{"formula": "MgCp2 adsorbed on a free monolayer of WSe2", "case": "coverage 0.66 per nm², intact", "xc": "r²SCAN+rVV10", "closest-contact distance between adsorbate C and surface Se atoms not bonded to each other [Å]": 3.40}